crystal  symmetry  theory  computed band gap [eV]
BaCu2O4  Pnma, orthorhombic  r2SCAN+U  1.4